ordered Hf0.5Zr0.5O2 (space group P-1), Ga at the Hf position, chemically ordered alloy
functional: DD-RSH-CAM
remark: this charge state isn't settled
distance from the Ga atom to its nearest neighbour, O (charge +1): 1.90 Å
displacement of the Ga atom from the lattice site (charge +1): 0.18 Å
distance from the Ga atom to its nearest neighbour, O (charge -1): 1.92 Å
displacement of the Ga atom from the lattice site (charge -1): 0.18 Å
distance from the Ga atom to its nearest neighbour, O (charge -2): 1.90 Å
displacement of the Ga atom from the lattice site (charge -2): 0.35 Å

Pb2ZrTiO6 (space group R3m), Ga at the Zr position
functional: r²SCAN
distance from the Ga atom to its nearest neighbour, O (charge +1): 1.87 Å
displacement of the Ga atom from the lattice site (charge +1): 0.31 Å
distance from the Ga atom to its nearest neighbour, O (charge -1): 1.93 Å
displacement of the Ga atom from the lattice site (charge -1): 0.09 Å

B-Nb2O5 (space group C2/c), Ga on Nb's site
functional: r²SCAN
distance from the Ga atom to its nearest neighbour, O (charge 0): 1.85 Å
displacement of the Ga atom from the lattice site (charge 0): 0.20 Å
distance from the Ga atom to its nearest neighbour, O (charge -1): 1.92 Å
displacement of the Ga atom from the lattice site (charge -1): 0.17 Å
distance from the Ga atom to its nearest neighbour, O (charge -2): 1.91 Å
displacement of the Ga atom from the lattice site (charge -2): 0.14 Å

α-TeO2, Ga at the Te position
functional: HSE06
remark: this charge state isn't settled
distance from the Ga atom to its nearest neighbour, O (charge -1): 1.81 Å
displacement of the Ga atom from the lattice site (charge -1): 0.50 Å
distance from the Ga atom to its nearest neighbour, O (charge -3): 1.80 Å
displacement of the Ga atom from the lattice site (charge -3): 0.53 Å

MgAl2O4 spinel (space group Fd-3m), Ga at the Mg position
functional: r²SCAN
remark: this charge state isn't settled
distance from the Ga atom to its nearest neighbour, O (charge 0): 2.01 Å
displacement of the Ga atom from the lattice site (charge 0): 0.00 Å

tetragonal PbTiO3 (space group P4mm), Ga at the Pb position
functional: r²SCAN
distance from the Ga atom to its nearest neighbour, O (charge +1): 1.87 Å
displacement of the Ga atom from the lattice site (charge +1): 1.15 Å